r²SCAN predicts that a Zn atom (bonded to 4 O; 3.20 Å from the defect) at an O vacancy holding one H (charge +1; as H on metal; the missing O was bonded to 4 Zn; nearest metals Zn at 1.9 Å, Zn at 2.0 Å, Zn at 2.0 Å, Zn at 2.8 Å and Zn at 3.1 Å) in amorphous ternary oxide containing indium and zinc in a mole ratio of 1 to 5 (remark: not checked against measurements; a learned potential made the glass; without the cell's charged background, about 0.2 eV higher per unit of positive charge; with the core hole its sign may differ) has an initial-state contribution to the Zn 1s binding energy shift from the average over Zn atoms in the defect-free film of -0.12 eV and an initial-state Zn 1s core-level shift (CLS) from the same atom's binding energy in the pristine structure of 0.12 eV. r²SCAN gives a Zn atom (bonded to 4 O; 3.42 Å from the defect) at interstitial H (charge -1; as a hydroxyl; nearest metals Ga at 2.5 Å, Ga at 2.6 Å, Zn at 2.6 Å, Ga at 2.8 Å and Zn at 2.9 Å) in amorphous InGaZnO4 (cooled at 270 K/ps) (remark: not checked against measurements; a learned potential made the glass; it may ionize in a larger cell; metals trap two of the electrons, and in HSE06 such forms are almost never as stable as charge +1; without the cell's charged background, about 0.2 eV higher per unit of positive charge; with the core hole its sign may differ) an initial-state contribution to the Zn 1s binding energy shift from the average over Zn atoms in the defect-free film of -0.25 eV and an initial-state Zn 1s core-level shift (CLS) from the same atom's binding energy in the pristine structure of -0.12 eV. r²SCAN predicts that a Zn atom (bonded to 4 O; 2.93 Å from the defect) at interstitial H (charge +1; as a hydroxyl; nearest metals Ga at 2.5 Å, Zn at 2.5 Å, Zn at 2.5 Å, Zn at 2.6 Å and Zn at 2.9 Å) in amorphous In-Ga-Zn oxide (In:Ga:Zn = 1:1:4) (remark: not checked against measurements; a learned potential made the glass; without the cell's charged background, about 0.2 eV higher per unit of positive charge; with the core hole its sign may differ) has an initial-state contribution to the Zn 1s binding energy shift from the average over Zn atoms in the defect-free film of 0.05 eV and an initial-state Zn 1s core-level shift (CLS) from the same atom's binding energy in the pristine structure of 0.20 eV. r²SCAN predicts that a Zn atom (bonded to 4 O; 2.03 Å from the defect) at an O vacancy (charge 0; the missing O was bonded to 1 In, 1 Ga and 1 Zn; nearest metals Ga at 1.4 Å, Zn at 2.0 Å, In at 2.0 Å, In at 3.3 Å and Zn at 3.4 Å) in amorphous phase of In-Ga-Zn-O with 2:3:1 cation stoichiometry (remark: not checked against measurements; a learned potential made the glass; with the core hole its sign may differ) has an initial-state contribution to the Zn 1s binding energy shift from the average over Zn atoms in the defect-free film of -0.18 eV and an initial-state Zn 1s core-level shift (CLS) from the same atom's binding energy in the pristine structure of -0.02 eV.